Calculated properties

We ran SevenNet-l3i5 (machine-learned potential) on neutral interstitial H (Hᵢ) in Mn₆N in C2/m, no. 12 (28-atom simulation cell, Mn-rich chemical potentials) and found that its formation energy is 0.1 eV.